When MgSSe4Zn4 (#119) (in the CdZn4SSe4 lattice) is calculated with HSE06 (remark: without LO-TO splitting), the ω_max(Γ) is 338 cm⁻¹.
We ran PBEsol on the scandium zirconium antimonide Sc3ZrSb2 (#115) (remark: without LO-TO splitting) and found that its ω_max(Γ) is 271 cm⁻¹.
We ran PBEsol on BrCl5CsGaGe (#1) (in the RbGaGeBrCl5 lattice) (remark: without LO-TO splitting) and found that its ω_max(Γ) is 297 cm⁻¹.
When omega-Nb is calculated with GFN1-xTB (tight binding) (remark: without LO-TO splitting), the ω_max(Γ) is 142 cm⁻¹.
When In3GaAs3Sb (Pm) (on the lattice of In3GaP3Sb) is calculated with PBEsol (remark: without LO-TO splitting), the ω_max(Γ) is 252 cm⁻¹.
When the Ta-Nb-Mo compound TaNb2Mo3 (#123) is calculated with PBEsol (remark: without LO-TO splitting), the ω_max(Γ) is 256 cm⁻¹.
When Ga6Se5S (P3m1) (+1.6% uniaxial strain along [1-100]) is calculated with r²SCAN+D3(BJ) (remark: without LO-TO splitting), the ω_max(Γ) is 327 cm⁻¹.
We ran HSE06 on PdIn (Pm-3m) (-1.6% uniaxial strain along [110]) (remark: without LO-TO splitting) and found that its ω_max(Γ) is 147 cm⁻¹.
When the indium gallium aluminum arsenide InGaAlAs3 (#156) is calculated with GFN1-xTB (tight binding) (remark: without LO-TO splitting), the ω_max(Γ) is 326 cm⁻¹.
When the titanium oxide Ti3O (#167) (in the Zr3O lattice) is calculated with HSE06 (remark: without LO-TO splitting), the ω_max(Γ) is 294 cm⁻¹.
When the Y-Ni-Ag compound YNi3Ag2 (#191) is calculated with SevenNet-l3i5 (machine-learned potential) (remark: without LO-TO splitting), the ω_max(Γ) is 253 cm⁻¹.
We ran HSE06 on Ru2NiAl3 (P-3m1) (at 7.5 GPa) (remark: without LO-TO splitting) and found that its ω_max(Γ) is 385 cm⁻¹.